At the r2SCAN+rVV10 level, an MFM capacitor at 0 V (ferroelectric: tetragonal P4mm KNbO3 (001), both electrodes: Ir (001)) (16 cation-plane slab terminated by NbO2 at the bottom and KO at the top, Ir electrodes (fcc) strained in-plane to the film, abrupt interfaces, single-domain polarization) (remark: not checked against measurements) shows a minimum principal strain of the electrode matched to the film (tensile positive) of 3.2 % and an upper principal value of the electrode's lattice-mismatch strain when fitted to the film (positive if stretched) of 3.2 %. At the r2SCAN+rVV10 level, (0001)-oriented wurtzite Zn0.67Mg0.33O between short-circuited rhodium-terminated RhAl(001) electrodes (single-domain ordered alloy film of 8 cation planes, less abundant cation in zigzag chains, atomically sharp contacts to CsCl-type RhAl strained to the film) (remark: not checked against measurements) shows a minimum principal strain of the electrode matched to the film (tensile positive) of -5.8 % and an upper principal value of the electrode's lattice-mismatch strain when fitted to the film (positive if stretched) of -2.0 %. According to r2SCAN+rVV10, a tetragonal KNbO3(001) film (space group P4mm) between two short-circuited NbO2-terminated SrNbO3(001) electrodes (17 cation planes thick, ending in KO, cubic perovskite SrNbO3 strained to fit the film, started as one domain) (remark: not checked against measurements) has a minimum principal strain of the electrode matched to the film (tensile positive) of -1.4 % and an upper principal value of the electrode's lattice-mismatch strain when fitted to the film (positive if stretched) of -1.4 %. According to r2SCAN+rVV10, a short-circuited Zr(0001)/wurtzite Al0.75Y0.25N(0001)/Zr(0001) capacitor (single-domain film 8 cation planes thick, less abundant cation ordered in zigzag chains, hexagonal close-packed zirconium strained to match the film) (remark: not checked against measurements) has a minimum principal strain of the electrode matched to the film (tensile positive) of -0.6 % and an upper principal value of the electrode's lattice-mismatch strain when fitted to the film (positive if stretched) of 3.3 %. At the r2SCAN+rVV10 level, a shorted capacitor of polar (Pca21) HfO2 (001) between Ti-ended TiB2(0001) electrodes (8 cation planes thick, AlB2-type TiB2 strained to fit the film, abrupt single-domain model, polarization counted from cubic fluorite) (remark: not checked against measurements) shows a minimum principal strain of the electrode matched to the film (tensile positive) of -0.5 % and an upper principal value of the electrode's lattice-mismatch strain when fitted to the film (positive if stretched) of -0.3 %. According to r2SCAN+rVV10, (0001)-oriented wurtzite Ga0.67Sc0.33N between short-circuited nitrogen-terminated HfN(111) electrodes (monodomain ordered-alloy ferroelectric (zigzag minority-cation chains) 8 cation layers thick, B1 HfN constrained to its in-plane lattice, abrupt interfaces) (remark: not checked against measurements) has a minimum principal strain of the electrode matched to the film (tensile positive) of 3.6 % and an upper principal value of the electrode's lattice-mismatch strain when fitted to the film (positive if stretched) of 3.6 %. According to r2SCAN+rVV10, a shorted capacitor of tetragonal (P4mm) PbZr0.5Ti0.5O3 (001) between Cr(001) electrodes (17 cation planes thick, ending in PbO, ordered alloy, bcc Cr strained to fit the film, abrupt single-domain model) (remark: not checked against measurements) has a minimum principal strain of the electrode matched to the film (tensile positive) of 0.0 % and an upper principal value of the electrode's lattice-mismatch strain when fitted to the film (positive if stretched) of 0.0 %. At the r2SCAN+rVV10 level, (0001)-oriented wurtzite Al0.86B0.14N between short-circuited nitrogen-terminated NbN(111) electrodes (thickness: 8 cation planes, alloy ordering: zigzag chains of the minority cation, electrodes: B1 NbN strained to the film, domain state: single) (remark: not checked against measurements) shows a minimum principal strain of the electrode matched to the film (tensile positive) of -2.7 % and an upper principal value of the electrode's lattice-mismatch strain when fitted to the film (positive if stretched) of -2.4 %. According to r2SCAN+rVV10, a shorted capacitor of wurtzite Al0.86B0.14N (0001) between N-ended MoN(0001) electrodes (8 cation planes thick, ordered alloy with zigzag chains of the rarer cation, NiAs-type MoN strained to fit the film, abrupt single-domain model) (remark: not checked against measurements) has a minimum principal strain of the electrode matched to the film (tensile positive) of -6.4 % and an upper principal value of the electrode's lattice-mismatch strain when fitted to the film (positive if stretched) of -6.1 %.